Calculated properties

- tetragonal HfTaC2 (P4/mmm, No. 123), keeping the TiTaC2 lattice: PET-MAD-S 1.6 (machine-learned potential) (remark: without LO-TO splitting) top zone-centre optical mode 702 cm⁻¹
- SnSSe, 2D form, biaxially strained in plane by +1.6%: PET-MAD-S 1.6 (machine-learned potential) (remark: without LO-TO splitting) top zone-centre optical mode 324 cm⁻¹
- trigonal VSiC2 (P3m1, No. 156): PET-OMat-S (machine-learned potential) (remark: without LO-TO splitting) top zone-centre optical mode 826 cm⁻¹
- orthorhombic PbCdSSe (Pmm2, No. 25): GGA-PBEsol (remark: without LO-TO splitting) top zone-centre optical mode 234 cm⁻¹
- monoclinic PbSi3C4 (Cm, No. 8): PET-MAD-S 1.6 (machine-learned potential) (remark: without LO-TO splitting) top zone-centre optical mode 856 cm⁻¹
- tetragonal Zr3GeO8 (P-4m2, No. 115): rigid-ion Morse (force field) (remark: doubtful; without LO-TO splitting) top zone-centre optical mode 935 cm⁻¹
- trigonal MnFe2 (P-3m1, No. 164), (0001) plane strained biaxially by -3%: GGA-PBE (remark: without LO-TO splitting) top zone-centre optical mode 244 cm⁻¹
- rhombohedral InGa3Al2N6 (R3, No. 146): PET-OMAD-S (machine-learned potential) (remark: without LO-TO splitting) top zone-centre optical mode 715 cm⁻¹
- monoclinic NbTa2Si6 (C2/m, No. 12): PET-MAD-S 1.6 (machine-learned potential) (remark: without LO-TO splitting) top zone-centre optical mode 344 cm⁻¹
- Zr2Nb3N5 (I4/mmm): PET-OMat-S (machine-learned potential) (remark: without LO-TO splitting) top zone-centre optical mode 547 cm⁻¹
- NiGe (Pm-3m): WC (remark: without LO-TO splitting) top zone-centre optical mode 145 cm⁻¹
- cubic RePtSb (F-43m, No. 216), keeping the MnPtSb lattice: AM05 (remark: without LO-TO splitting) top zone-centre optical mode 161 cm⁻¹